DFT results

cleavage of the Ga–O bond by H2O2 (O–O bond retained) in water for the Ga(OH)F(H2O)-OGa(OH)2(H2O) cluster model of Ga2O3, 3 additional explicit water molecules, 1 M etchant, pathway in which the metal first binds the incoming group by PBE0-D3(BJ)/SMD//B3LYP-D4 (remark: this method missed its lab check; the change with temperature is unreliable; the metal has fewer neighbors than in many solids, so may react far more easily than its film; the metal may hold too few waters; ωB97M-V's barriers on metals are below measured ones; forms with a further bridge, which can be much lower, were left out) → log10(k_Eyring/s⁻¹) per bond at 80 °C with 1 mol/L etchant 4.8
the reaction Ru(C2H5)(CO)* → Ru(C2H5)* + CO* on Ru(10-11) by r2SCAN+rVV10//rev-vdW-DF2 (remark: this method puts whole depositions too far uphill) → energy change of the surface reaction, each species adsorbed on its own -0.21 eV
a 4-atom Pd cluster on monolayer MoS2, unreacted with the surface by RPA@PBEsol//r2SCAN+rVV10 (remark: not checked against measurements; its convergence wasn't tested) → energy of the heaped or upright form less the flat-lying form 0.05 eV
CHC* → CH* + C* on Co(0001) by RPBE//rev-vdW-DF2 → Ea from the adsorbed reactant 1.48 eV
rock salt AlN with Lu on 50% of the cation sites, stress-free, one quasi-random Al24Lu24N48 cell by LDA (remark: the same calculation in r2SCAN+rVV10 missed its lab check) → E − Ewz 82.0 meV per formula unit
gaseous Pt(CO)3(PH3)⁻, doublet, in loosely held pieces, anion of: tricarbonyl(phosphine)platinum by ωB97X-D3(BJ) → net Hirshfeld charge on the Pt atom -0.02 e, Hirshfeld spin population on the Pt atom 0.17
In-Ga-Zn oxide (amorphous, 1:1:4 metal atomic ratio), In atom (bonded to 5 O at 2.10 to 2.31 Å), quenched, defect-free, sample ID 3 by r2SCAN with semicore states (remark: such values missed their lab check, which had only other elements; a learned potential made the glass) → C_Q(¹¹⁵In) -150 MHz
cubic Pt (Fm-3m), F–vacancy complex by RPBE on rescaled r2SCAN geometries (remark: not checked against measurements; run without spin, though r2SCAN would give the crystal moments) → base-10 logarithm of the number of vacancies per host atom needed to bind half of the fluorine atoms at 100 °C -34.6, base-10 logarithm of the number of vacancies per host atom needed to bind half of the fluorine atoms at 400 °C -19.5, base-10 logarithm of the number of vacancies per host atom needed to bind half of the fluorine atoms at 800 °C -12.6
cubic HfN (Fm-3m), Al randomly substituted for Hf, 6% of Hf sites, equivalent to 2.9 per 100 total lattice sites by PBEsol → density 13.6 g/cm^3, relative volume difference from the pristine crystal with the same number of sites (uncertain by 0.5 percentage points or more) -1.2 %
pseudomorphic V on TiN(111), with a full layer of O in the places of the next N by PBEsol (remark: the same calculation in r2SCAN+rVV10 missed its lab check on wetting; an idealized termination) → per-atom energy of deposited monolayer 1 relative to the unstrained bulk metal (negative if the film wets the substrate) 1.73 eV, energy per unit area to cover the bare substrate with one monolayer taken from the bulk metal 3.58 J m-2
two-atom system of uncharged Ir and Bi in free space, pair potential normalized to the Coulomb repulsion of the bare nuclei, lowest electronic state obtained by scalar-relativistic r2SCAN (remark: not checked against measurements; lacks spin-orbit coupling, which matters here) → screening function Φ(R = 1.2 Å) 0.00209, screening function Φ(R = 1.3 Å) 0.00147, screening function Φ(R = 1.4 Å) 0.00102, screening function Φ(R = 1.5 Å) 0.000693, screening function Φ(R = 1.6 Å) 0.000448, screening function Φ(R = 1.8 Å) 0.000150
amorphous InGaZnO4 of low density (5.53 g/cm³), In atom (bonded to 5 O; to 6 O without the defect; 2.43 Å from the defect) at an O vacancy holding two H (charge 0; as two H on metals; the missing O was bonded to 3 In and 1 Ga; nearest metals Ga at 1.9 Å, In at 2.3 Å, In at 2.4 Å, In at 2.8 Å and In at 3.6 Å) by r2SCAN (remark: not checked against measurements; a learned potential made the glass; includes a lasting rearrangement of the glass; with the core hole its sign may differ) → initial-state In 1s core-level binding energy shift relative to the In average in the defect-free film 0.08 eV, initial-state ΔBE(In 1s) vs. the same atom without the defect 0.11 eV
a free-standing (110) film of 8 cation layers cut from polar orthorhombic (Pca21) HfO2, polar axis c, with 3 HCl taken up on each face per 36 Å² cell by r2SCAN+rVV10 (remark: not checked against measurements) → polar displacement ratio u_mid/u_bulk (mid-film component along u_bulk) 92 %, magnitude of the in-plane cation off-centering relative to the anions at the slab center 0.265 Å, absolute out-of-plane polar displacement of the cations with respect to the anions at mid-film 0.001 Å
fcc Ir(111) / 1 atomic plane of hcp Ru(0001) / fcc Ir(111) junction, listed from the bottom up, strained by up to 0.4%, close-packed rows parallel, the two leads twinned by PBEsol + Landauer transport (remark: the same calculation in r2SCAN missed its lab check on sharp joins of pure metals; an idealized interface) → specific resistance 0.203 fΩ m², average electron reflection coefficient 28.0 %, Landauer conductance per unit cross-sectional area 1.382 ×10¹⁵ S/m²
gas-phase dissociation ZrCl4(NCMe)⁺ → ZrCl4⁺ + MeCN, NCMe: acetonitrile by ωB97M-V//ωB97X-D3(BJ) (remark: not checked against measurements) → energy change on dissociation at 0 K 2.37 eV
gas-phase reaction MoOCl4 + NH3 → MoOCl3(NH2) + HCl by transition-state theory on ωB97M(2)//ωB97M-V (remark: not checked against measurements; the barrier from the reactants' complex may be much higher) → common logarithm of the pseudo-unimolecular rate constant in s⁻¹ at 200 °C with the co-reactant at 100 Pa -4.8, common logarithm of the pseudo-unimolecular rate constant in s⁻¹ at 300 °C with the co-reactant at 100 Pa -3.6, common logarithm of the pseudo-unimolecular rate constant in s⁻¹ at 400 °C with the co-reactant at 100 Pa -2.7
first activated complex in the rupture of the Si-O bond of the SiO2 model cluster Si(OH)3-OSiH3 by H2O in aqueous medium, 1 further explicit water, in pure water, associative path; at this point: Si-O forms by ωB97M-V/SMD//B3LYP-D4 → Si-O WBO (bond to leaving group) 0.63, intrinsic atomic orbital partial charge on the central silicon atom 1.89 e, IAO charge on the leaving O -1.03 e, Wiberg bond index of the forming Si–O bond 0.37
CH3Cl adsorbed on Al/Ni-terminated NiAl(110) by rev-vdW-DF2 → change in zero-point vibrational energy (ZPVE) upon adsorption 0.02 eV, net adsorbate charge (Bader partitioning of the electron density) -0.04 e, change in work function due to adsorption of one adsorbate per 0.94 nm² -0.61 eV, highest unscaled harmonic adsorbate frequency ω_max 3086 cm^-1
CCHO* on Mo(111) by rev-vdW-DF2 → smallest bond length between C of the adsorbate and Mo of the surface 2.17 Å, smallest bond length between O of the adsorbate and Mo of the surface 2.12 Å, d_C–C of the adsorbed species 1.43 Å, length of the C–H bond in the adsorbed state 1.10 Å, length of the C–O bond in the adsorbed state 1.41 Å
the gas-phase reaction WF6 + cyclo[OSiH2OSiH2OSiH2] → W(OSiH2OSiH2OSiH2F)F5, second reactant: a molecular model of a siloxane ring of three Si; surface modeled: silica by ωB97M-V//ωB97X-D3(BJ) → Eckart transmission coefficient for the highest-energy transition state at 100 °C 1, Eckart transmission coefficient for the highest-energy transition state at 200 °C 1, Eckart transmission coefficient for the highest-energy transition state at 300 °C 1, Eckart transmission coefficient for the highest-energy transition state at 400 °C 1
gas-phase reaction SiH(NMe2)3 + NH3 → Si(NH2)(NMe2)3 + H2 by transition-state theory on ωB97M(2)//PBE0-D3(BJ) (remark: not checked against measurements; the barrier from the reactants' complex may be much higher) → common logarithm of the pseudo-unimolecular rate constant in s⁻¹ at 200 °C with the co-reactant at 100 Pa -17.4, common logarithm of the pseudo-unimolecular rate constant in s⁻¹ at 300 °C with the co-reactant at 100 Pa -14.0, common logarithm of the pseudo-unimolecular rate constant in s⁻¹ at 400 °C with the co-reactant at 100 Pa -11.6
two-atom system of uncharged Cu and La in free space, ΔE = E_pair − ΣE_atom, lowest electronic state identified by scalar-relativistic ωB97M-V (remark: not checked against measurements) → V(r = 2.2 Å) -0.842 eV
bare GaP(110) surface, reaction Bi (adatom) + P (top layer) → Bi (top layer) + P (adatom) (an adatom's exchange into the top layer), surface cell area 1.25 nm² by r2SCAN+rVV10 (remark: not checked against measurements; a lower path may exist) → ΔE‡ 1.98 eV, reverse reaction barrier 0.86 eV
polar orthorhombic (Pca21) HfO2 with Gd on 3.12% of the cation sites and Nb on 3.12% of the cation sites, stress-free, one quasi-random Hf30GdNbO64 cell, uniform polarization reversal with oxygen crossing the cation planes, through Pbcm by LDA (remark: not checked against measurements) → ferroelectric switching barrier 157.2 meV per formula unit, reaction energy of polarization switching, E_final − E_initial, without dopant rearrangement 0.3 meV per formula unit, switched charge density along c divided by two (Ps) 67.2 μC cm⁻²
N_O defect in a-Ga-Zn-O (Ga/Zn = 1/5), charge +1, as N bonded to an O, with O bonded to Zn at 2.03 Å, Zn at 2.06 Å, Zn at 2.36 Å, and N bonded to Ga at 1.91 Å, Zn at 1.97 Å, Zn at 1.98 Å by r2SCAN (remark: a learned potential made the glass) → oxygen–nitrogen bond length 1.545 Å, largest harmonic vibrational wavenumber with only the defect atoms free to move 756 cm^-1, net Bader charge of that oxygen atom -0.88 e, net Bader charge of that nitrogen atom -0.94 e
the reaction AlH2F* → AlH2* + F* on Al-terminated Al3Ti(110) by harmonic transition-state theory on optB88-vdW//rev-vdW-DF2 (remark: the same calculation in rev-vdW-DF2 missed its lab check on barriers) → base-10 logarithm of the forward reaction rate constant in s⁻¹ at 200 °C 7.1, base-10 logarithm of the forward reaction rate constant in s⁻¹ at 300 °C 8.2, base-10 logarithm of the forward reaction rate constant in s⁻¹ at 400 °C 8.9, log₁₀(k_−1/s⁻¹), reverse step, per site with θ = 1 for each reacting adsorbate, T = 300 °C 11.5, reactive sticking coefficient at 300 °C (log10) 0.0
the product complex of the gas-phase ligand exchange MoO2Cl2 + Si2H6 → MoH(O)2Cl + SiH3SiH2Cl, singlet by ωB97M-V//ωB97X-D3(BJ) (remark: not checked against measurements) → ΔH(298 K) relative to separated reactants 16.7 kJ mol⁻¹
aqueous [Cu(CH4N2O)(H2O)2]⁺, T-shaped, singlet, ligand bound by 1 carbonyl O; ligand, in any protonation state: urea by B3LYP-D4/C-PCM with 12 explicit outer waters → mean bond length from Cu to the ligand's carbonyl O 1.931 Å, mean Cu–O(aqua) distance 2.134 Å, no. of H-bonds donated to outer H₂O 6, number of hydrogen bonds donated to the solute by outer-shell water molecules 2
HfZrO4 (Pc), La on Zr's site, polar orthorhombic phase, Hf and Zr in alternate (001) planes, charge 0, spin 1/2, about C1 symmetry, nucleus: La with 8 O at 2.30 to 2.94 Å, part of the defect, 2.32 Å from the atom with the most spin by HSE06 (remark: a lower, rearranged state exists) → atomic spin population (Voronoi partitioning) 0.031 electrons, PAW-sphere s spin population of the atom 0.004 electrons, Np↑ − Np↓ in the atom's PAW sphere 0.019 electrons, atomic d spin population ρd (PAW sphere) 0.006 electrons, f-projected spin magnetization within the atom's PAW sphere 0.005 electrons
BSG oxide with a 4:15 B-to-Si atomic ratio (simulation cell Si30B8O72), reaction Si-O + H2O → Si-OH + H-O of one molecule with one Si-O bond, one bond chosen as representative, 1.62 Å long, coordination 4 O at the attacked Si and 2 Si at the leaving O, angle at that O 136° by PBE0-D3(BJ) on r2SCAN+rVV10 geometries (remark: the glass is a bond-switching model; the highest of 2 saddles) → calculated transition-state band gap at Γ 8.11 eV
hydrogen outdiffusion at silicon-terminated tetragonal MoSi2(112), absorbed H (up to 2.15 Å deep) to adsorbed, each in its lowest-energy site, 1.2 atoms/nm², over-barrier hopping only by BEEF-vdW + harmonic transition-state theory on rescaled rev-vdW-DF2 geometries and vibrations (remark: not checked against measurements) → decimal logarithm of the rate constant k in reciprocal seconds at 200 °C 8.0, decimal logarithm of the rate constant k in reciprocal seconds at 300 °C 8.9, decimal logarithm of the rate constant k in reciprocal seconds at 400 °C 9.6
α-cristobalite SiO2(101) surface with 4.9 single silanol groups per nm², Zr atom (in Cl2HOZr; bonded to O and 2 Cl, and to 2 O of the surface) of the adsorbed product of the step O-ZrCl3* + H2O → O-ZrCl2(OH)* + HCl (earlier: ZrCl4 binds at O-H and loses Cl as HCl), coverage = 0.61/nm2 by HSE06 ΔSCF on r2SCAN+rVV10 geometries (remark: not checked against measurements; the product may have lower forms; less sure for a transition metal in a compound) → ΔEB(Zr 3d5/2) relative to Zr bound to 4 Cl in ZrCl4(g) -1.37 eV